Crystal	Symmetry	Case	Theory	Remark	Result	experiment
ScBN2	P3m1	-	rSCAN	doubtful	electron effective mass 0.97 m0	-
Ga4PAsSb2	Ama2	-	DFT (PBE)	doubtful: the gap is so narrow that the bands may be crossed or inverted	calculated minimum direct band gap 0.099 eV	-
high-temperature clinoenstatite (magnesium metasilicate)	C2/c	-	HSE06@PBE	-	calculated electronic band gap 6.68 eV	MgSiO3 (enstatite, Pbca): band gap 8.8 eV (300 K, normal-incidence specular reflectance)
Sc2AlN3	P-3m1	at 3 GPa	HSE03	-	calculated electronic band gap 1.23 eV	-
CaSc2ZrO6	R32	-	SevenNet-l3i5 (machine-learned potential)	-	atomic volume 12.6 Å³ per atom	-
calcium zirconate	P3m1	+2% biaxial strain in the (0001) plane	DFT (LDA)	without LO-TO splitting	ω_max(Γ) 634 cm-1	-
InGa3Se3S	P3m1	-1% biaxial strain in the (0001) plane	r2SCAN+rVV10	-	electron effective mass 0.17 m0	-
S	P3121	-	PBE+D3+SOC	doubtful: it relaxed to a cell whose proportions differ from the given one's by over 8%	frequency of the lowest Γ-point optical mode (negative values denote imaginary frequencies) 120.3 cm-1	-